* an adlayer of CH3 on Si-terminated ZrSi2(021) (axes c < a < b), 0.92 nm² cell: RPBE//rev-vdW-DF2 (remark: not checked against measurements; the surface itself rearranges; may be far too high, as forms that rebuild the surface were set aside) ΔE<sub>ads</sub> per adsorbate (mean, 9.8 nm^-2, negative = exothermic) -1.51 eV, ΔE<sub>ads</sub> per adsorbate (mean, 10.9 nm^-2, negative = exothermic) -1.35 eV
* adsorbed NH<sub>3</sub> on the (110) surface of molybdenum, simulation cell of 1.12 nm² in the surface plane: r2SCAN+rVV10//rev-vdW-DF2 ΔE<sub>ads</sub> per adsorbate (mean, 0.9 nm^-2, negative = exothermic) -1.21 eV, ΔE<sub>ads</sub> per adsorbate (mean, 3.6 nm^-2, negative = exothermic) -1.05 eV, ΔE<sub>ads</sub> per adsorbate (mean, 5.3 nm^-2, negative = exothermic) -0.89 eV, ΔE<sub>ads</sub> per adsorbate (mean, 7.1 nm^-2, negative = exothermic) -0.76 eV
* adsorbed CH<sub>3</sub> on the (10-15) surface of ruthenium, simulation cell of 1.35 nm² in the surface plane: rev-vdW-DF2 ΔE<sub>ads</sub> per adsorbate (mean, 10.3 nm^-2, negative = exothermic) -2.00 eV, ΔE<sub>ads</sub> per adsorbate (mean, 11.1 nm^-2, negative = exothermic) -1.92 eV
* adsorbed AlF on the Al/Rh-terminated (110) surface of RhAl, simulation cell of 1.01 nm² in the surface plane: rev-vdW-DF2 (remark: not checked against measurements; the surface itself rearranges) ΔE<sub>ads</sub> per adsorbate (mean, 8.9 nm^-2, negative = exothermic) -2.78 eV
* adsorbed C<sub>2</sub>H<sub>4</sub> on the (111) surface of iridium, simulation cell of 1.03 nm² in the surface plane: rev-vdW-DF2 ΔE<sub>ads</sub> per adsorbate (mean, 1.0 nm^-2, negative = exothermic) -1.39 eV, ΔE<sub>ads</sub> per adsorbate (mean, 1.9 nm^-2, negative = exothermic) -1.37 eV, ΔE<sub>ads</sub> per adsorbate (mean, 2.9 nm^-2, negative = exothermic) -1.35 eV, ΔE<sub>ads</sub> per adsorbate (mean, 3.9 nm^-2, negative = exothermic) -1.33 eV, ΔE<sub>ads</sub> per adsorbate (mean, 4.8 nm^-2, negative = exothermic) -1.22 eV, ΔE<sub>ads</sub> per adsorbate (mean, 5.8 nm^-2, negative = exothermic) -1.14 eV
* CO-covered Si-terminated Mo<sub>5</sub>Si<sub>3</sub>(110), simulation cell of 1.01 nm² in the surface plane: optB88-vdW//rev-vdW-DF2 (remark: not checked against measurements) ΔE<sub>ads</sub> per adsorbate (mean, 11.9 nm^-2, negative = exothermic) -0.84 eV
* adsorbed NO on the (111) surface of platinum, simulation cell of 1.29 nm² in the surface plane: r2SCAN+rVV10//rev-vdW-DF2 ΔE<sub>ads</sub> per adsorbate (mean, 12.4 nm^-2, negative = exothermic) -1.45 eV
* an adlayer of CH3 on Al-terminated γ-TiAl(110), 1.37 nm² cell: r2SCAN+rVV10//rev-vdW-DF2 (remark: not checked against measurements; the surface itself rearranges; the slab's lower magnetic state isn't used) ΔE<sub>ads</sub> per adsorbate (mean, 2.9 nm^-2, negative = exothermic) -1.86 eV, ΔE<sub>ads</sub> per adsorbate (mean, 5.8 nm^-2, negative = exothermic) -1.85 eV, ΔE<sub>ads</sub> per adsorbate (mean, 7.3 nm^-2, negative = exothermic) -1.81 eV, ΔE<sub>ads</sub> per adsorbate (mean, 10.2 nm^-2, negative = exothermic) -1.77 eV
* surface-bound CH<sub>3</sub> on the mixed Ru/Si-terminated (110) plane of RuSi with the CsCl crystal structure, simulation cell of 0.97 nm² in the surface plane: RPBE//rev-vdW-DF2 (remark: not checked against measurements) ΔE<sub>ads</sub> per adsorbate (mean, 10.3 nm^-2, negative = exothermic) -0.87 eV
* PF<sub>3</sub>-covered Si-terminated CoSi<sub>2</sub>(111), simulation cell of 1.12 nm² in the surface plane: optB88-vdW//rev-vdW-DF2 (remark: not checked against measurements) ΔE<sub>ads</sub> per adsorbate (mean, 0.9 nm^-2, negative = exothermic) -1.17 eV, ΔE<sub>ads</sub> per adsorbate (mean, 1.8 nm^-2, negative = exothermic) -1.14 eV, ΔE<sub>ads</sub> per adsorbate (mean, 2.7 nm^-2, negative = exothermic) -1.10 eV, ΔE<sub>ads</sub> per adsorbate (mean, 3.6 nm^-2, negative = exothermic) -0.91 eV, ΔE<sub>ads</sub> per adsorbate (mean, 4.5 nm^-2, negative = exothermic) -0.75 eV
* an adlayer of C6H6 on W(110), 1.78 nm² cell: RPBE//rev-vdW-DF2 (remark: not checked against measurements) ΔE<sub>ads</sub> per adsorbate (mean, 0.6 nm^-2, negative = exothermic) -1.03 eV, ΔE<sub>ads</sub> per adsorbate (mean, 1.1 nm^-2, negative = exothermic) -0.95 eV, ΔE<sub>ads</sub> per adsorbate (mean, 1.7 nm^-2, negative = exothermic) -0.91 eV, ΔE<sub>ads</sub> per adsorbate (mean, 2.2 nm^-2, negative = exothermic) -0.77 eV, ΔE<sub>ads</sub> per adsorbate (mean, 2.8 nm^-2, negative = exothermic) -0.09 eV
* NO adsorbed on Si-terminated tetragonal MoSi<sub>2</sub>(112), simulation cell of 1.24 nm² in the surface plane: rev-vdW-DF2 (remark: not checked against measurements; the surface itself rearranges; at best metastable in rev-vdW-DF2; lies above a mixture of thinner and denser layers in rev-vdW-DF2) ΔE<sub>ads</sub> per adsorbate (mean, 8.1 nm^-2, negative = exothermic) -2.45 eV
* adsorbed AlCl on the (211) surface of rhodium, simulation cell of 1.07 nm² in the surface plane: RPBE//rev-vdW-DF2 (remark: not checked against measurements; at best metastable in rev-vdW-DF2) ΔE<sub>ads</sub> per adsorbate (mean, 5.6 nm^-2, negative = exothermic) -3.18 eV, ΔE<sub>ads</sub> per adsorbate (mean, 14.1 nm^-2, negative = exothermic) -2.23 eV
* an adlayer of tmeda on Al/Co-terminated CoAl(110), 1.6 nm² cell, tmeda: tetramethylethylenediamine: optB88-vdW//rev-vdW-DF2 (remark: not checked against measurements; at best metastable in rev-vdW-DF2) ΔE<sub>ads</sub> per adsorbate (mean, 2.5 nm^-2, negative = exothermic) -1.00 eV
* adlayer of tmeda on Al/Ni-terminated NiAl(110), 1.64 nm² cell, tmeda: tetramethylethylenediamine: optB88-vdW//rev-vdW-DF2 (remark: not checked against measurements) ΔE<sub>ads</sub> per adsorbate (mean, 0.6 nm^-2, negative = exothermic) -1.66 eV, ΔE<sub>ads</sub> per adsorbate (mean, 1.2 nm^-2, negative = exothermic) -1.52 eV, ΔE<sub>ads</sub> per adsorbate (mean, 1.8 nm^-2, negative = exothermic) -1.30 eV, ΔE<sub>ads</sub> per adsorbate (mean, 2.4 nm^-2, negative = exothermic) -1.21 eV
* C<sub>2</sub>H<sub>4</sub>-covered Si-terminated MnP-type RhSi(011) (cell setting b < a < c), simulation cell of 1.58 nm² in the surface plane: r2SCAN+rVV10//rev-vdW-DF2 (remark: not checked against measurements; a forced packing, past saturation) ΔE<sub>ads</sub> per adsorbate (mean, 6.3 nm^-2, negative = exothermic) -0.80 eV, ΔE<sub>ads</sub> per adsorbate (mean, 7.6 nm^-2, negative = exothermic) 0.10 eV
* adsorbed CH<sub>3</sub> on the Co/Si-terminated (100) surface of CoSi, simulation cell of 1.17 nm² in the surface plane: RPBE//rev-vdW-DF2 (remark: not checked against measurements) ΔE<sub>ads</sub> per adsorbate (mean, 0.9 nm^-2, negative = exothermic) -1.78 eV, ΔE<sub>ads</sub> per adsorbate (mean, 3.4 nm^-2, negative = exothermic) -1.74 eV, ΔE<sub>ads</sub> per adsorbate (mean, 5.1 nm^-2, negative = exothermic) -1.70 eV, ΔE<sub>ads</sub> per adsorbate (mean, 6.8 nm^-2, negative = exothermic) -1.55 eV, ΔE<sub>ads</sub> per adsorbate (mean, 8.5 nm^-2, negative = exothermic) -1.38 eV, ΔE<sub>ads</sub> per adsorbate (mean, 10.2 nm^-2, negative = exothermic) -1.11 eV
* adsorbed CH<sub>3</sub> on the Si/Ti-terminated (0001) surface of Ti<sub>5</sub>Si<sub>3</sub>, simulation cell of 1.44 nm² in the surface plane: rev-vdW-DF2 (remark: not checked against measurements; the surface itself rearranges; at best metastable in rev-vdW-DF2) ΔE<sub>ads</sub> per adsorbate (mean, 11.1 nm^-2, negative = exothermic) -1.64 eV
* adlayer of vtms on Cu(111), 1.41 nm² cell, vtms: vinyltrimethylsilane, SiC5H12: rev-vdW-DF2 (remark: not checked against measurements; at best metastable in rev-vdW-DF2) ΔE<sub>ads</sub> per adsorbate (mean, 2.8 nm^-2, negative = exothermic) -0.55 eV
* Si/Ti-terminated (131) surface of C54-type TiSi<sub>2</sub> with an adsorbed CH<sub>3</sub> layer (lattice constants a < b < c), simulation cell of 1.11 nm² in the surface plane: RPBE//rev-vdW-DF2 (remark: not checked against measurements; the surface itself rearranges; at best metastable in rev-vdW-DF2; a forced packing, past saturation) ΔE<sub>ads</sub> per adsorbate (mean, 12.7 nm^-2, negative = exothermic) -0.74 eV
* C<sub>6</sub>H<sub>6</sub>-covered Al-terminated Al<sub>3</sub>Ti(110), simulation cell of 1.4 nm² in the surface plane: rev-vdW-DF2 (remark: not checked against measurements) ΔE<sub>ads</sub> per adsorbate (mean, 0.7 nm^-2, negative = exothermic) -0.51 eV, ΔE<sub>ads</sub> per adsorbate (mean, 1.4 nm^-2, negative = exothermic) -0.51 eV, ΔE<sub>ads</sub> per adsorbate (mean, 2.1 nm^-2, negative = exothermic) -0.50 eV
* an adlayer of CH3 on Al/Sc-terminated Al3Sc(111), 1.16 nm² cell: RPBE//rev-vdW-DF2 (remark: not checked against measurements) ΔE<sub>ads</sub> per adsorbate (mean, 0.9 nm^-2, negative = exothermic) -1.65 eV, ΔE<sub>ads</sub> per adsorbate (mean, 3.4 nm^-2, negative = exothermic) -1.67 eV, ΔE<sub>ads</sub> per adsorbate (mean, 5.2 nm^-2, negative = exothermic) -1.55 eV, ΔE<sub>ads</sub> per adsorbate (mean, 6.9 nm^-2, negative = exothermic) -1.48 eV, ΔE<sub>ads</sub> per adsorbate (mean, 8.6 nm^-2, negative = exothermic) -1.32 eV, ΔE<sub>ads</sub> per adsorbate (mean, 10.3 nm^-2, negative = exothermic) -1.21 eV
* adsorbed PF<sub>3</sub> on the Ni/Si-terminated (111) surface of NiSi, simulation cell of 1.16 nm² in the surface plane: RPBE//rev-vdW-DF2 (remark: not checked against measurements; the surface itself rearranges; at best metastable in rev-vdW-DF2; a forced packing, past saturation) ΔE<sub>ads</sub> per adsorbate (mean, 6.0 nm^-2, negative = exothermic) 0.57 eV
* layer of CH<sub>3</sub> adsorbed on the silicon-terminated (210) face of HfSi (indexed with b < c < a), simulation cell of 1.07 nm² in the surface plane: RPBE//rev-vdW-DF2 (remark: not checked against measurements) ΔE<sub>ads</sub> per adsorbate (mean, 0.9 nm^-2, negative = exothermic) -1.33 eV, ΔE<sub>ads</sub> per adsorbate (mean, 1.9 nm^-2, negative = exothermic) -1.51 eV, ΔE<sub>ads</sub> per adsorbate (mean, 3.7 nm^-2, negative = exothermic) -1.50 eV, ΔE<sub>ads</sub> per adsorbate (mean, 5.6 nm^-2, negative = exothermic) -1.40 eV, ΔE<sub>ads</sub> per adsorbate (mean, 7.5 nm^-2, negative = exothermic) -1.27 eV, ΔE<sub>ads</sub> per adsorbate (mean, 9.4 nm^-2, negative = exothermic) -1.11 eV
* an adlayer of AlCl on Al-terminated RuAl(100), 1.07 nm² cell: r2SCAN+rVV10//rev-vdW-DF2 (remark: not checked against measurements) ΔE<sub>ads</sub> per adsorbate (mean, 9.3 nm^-2, negative = exothermic) -2.21 eV
* CO overlayer on the Si-terminated (011) face of IrSi (b < a < c axis setting), simulation cell of 1.57 nm² in the surface plane: rev-vdW-DF2 (remark: not checked against measurements; lies above a mixture of thinner and denser layers in rev-vdW-DF2) ΔE<sub>ads</sub> per adsorbate (mean, 6.4 nm^-2, negative = exothermic) -1.28 eV, ΔE<sub>ads</sub> per adsorbate (mean, 7.6 nm^-2, negative = exothermic) -1.18 eV
* an adlayer of iPr-dad on Ni(111), 1.32 nm² cell, iPr-dad: 1,4-diisopropyl-1,4-diazabutadiene: rev-vdW-DF2 (remark: not checked against measurements) ΔE<sub>ads</sub> per adsorbate (mean, 0.8 nm^-2, negative = exothermic) -2.68 eV, ΔE<sub>ads</sub> per adsorbate (mean, 1.5 nm^-2, negative = exothermic) -2.47 eV, ΔE<sub>ads</sub> per adsorbate (mean, 2.3 nm^-2, negative = exothermic) -1.81 eV
* an adlayer of CO on Co(0001), 0.85 nm² cell: r2SCAN+rVV10//rev-vdW-DF2 (remark: not checked against measurements; the surface itself rearranges; a forced packing, past saturation; its magnetic state may differ from rev-vdW-DF2's) ΔE<sub>ads</sub> per adsorbate (mean, 16.5 nm^-2, negative = exothermic) -0.99 eV
* δ-Ni<sub>2</sub>Si(100) slab (cell axes b < a < c) with Ni termination and a CH<sub>3</sub> adsorbate layer, simulation cell of 1.05 nm² in the surface plane: optB88-vdW//rev-vdW-DF2 (remark: not checked against measurements) ΔE<sub>ads</sub> per adsorbate (mean, 1.0 nm^-2, negative = exothermic) -2.10 eV, ΔE<sub>ads</sub> per adsorbate (mean, 3.8 nm^-2, negative = exothermic) -2.08 eV, ΔE<sub>ads</sub> per adsorbate (mean, 5.7 nm^-2, negative = exothermic) -2.00 eV, ΔE<sub>ads</sub> per adsorbate (mean, 6.7 nm^-2, negative = exothermic) -1.98 eV, ΔE<sub>ads</sub> per adsorbate (mean, 7.6 nm^-2, negative = exothermic) -1.94 eV, ΔE<sub>ads</sub> per adsorbate (mean, 8.6 nm^-2, negative = exothermic) -1.83 eV
* NO adsorbed on Si-terminated tetragonal WSi<sub>2</sub>(112), simulation cell of 1.24 nm² in the surface plane: rev-vdW-DF2 (remark: not checked against measurements; the surface itself rearranges) ΔE<sub>ads</sub> per adsorbate (mean, 3.2 nm^-2, negative = exothermic) -2.84 eV, ΔE<sub>ads</sub> per adsorbate (mean, 4.8 nm^-2, negative = exothermic) -2.84 eV
* adsorbed NH<sub>3</sub> on the Hf/N-terminated (100) surface of HfN, simulation cell of 1.03 nm² in the surface plane: r2SCAN+rVV10//rev-vdW-DF2 (remark: not checked against measurements; the program warned about an electronic state) ΔE<sub>ads</sub> per adsorbate (mean, 1.0 nm^-2, negative = exothermic) -1.17 eV, ΔE<sub>ads</sub> per adsorbate (mean, 1.9 nm^-2, negative = exothermic) -1.19 eV, ΔE<sub>ads</sub> per adsorbate (mean, 2.9 nm^-2, negative = exothermic) -1.17 eV, ΔE<sub>ads</sub> per adsorbate (mean, 3.9 nm^-2, negative = exothermic) -1.18 eV, ΔE<sub>ads</sub> per adsorbate (mean, 4.9 nm^-2, negative = exothermic) -1.15 eV, ΔE<sub>ads</sub> per adsorbate (mean, 5.8 nm^-2, negative = exothermic) -1.14 eV
* an adlayer of CO on Al-terminated θ-CuAl2(001), 1.46 nm² cell: optB88-vdW//rev-vdW-DF2 (remark: not checked against measurements; the surface itself rearranges) ΔE<sub>ads</sub> per adsorbate (mean, 5.5 nm^-2, negative = exothermic) -1.11 eV, ΔE<sub>ads</sub> per adsorbate (mean, 17.1 nm^-2, negative = exothermic) -0.71 eV